Simulation summary

1. Gd-doped wurtzite AlN with Gd on 16.7% of cation sites, (0001) monodomain film, in-plane biaxial strain -2%, a single quasi-random Al₄₀Gd₈N₄₈ configuration: GGA-PBEsol (remark: not checked against measurements) stiffness tensor element c11 313 GPa, stiffness tensor element c12 152 GPa, stiffness tensor element c13 120 GPa, stiffness tensor element c33 313 GPa, stiffness tensor element c44 74 GPa
2. wurtzite AlN with B on 4.17% of the cation sites and Y on 4.17% of the cation sites, stress-free, one quasi-random Al44B2Y2N48 cell, single domain: r²SCAN+rVV10 (remark: not checked against measurements) stiffness tensor element c11 382 GPa, stiffness tensor element c12 141 GPa, stiffness tensor element c13 116 GPa, stiffness tensor element c33 366 GPa, stiffness tensor element c44 113 GPa